| compound | space group | method | result |
|---|---|---|---|
| HgSbSe2 | R-3m | PBE | heat of formation -0.1 eV per atom |
| sodalite-type MgO | - | PBE | E − E_rocksalt 135.2 meV atom⁻¹ |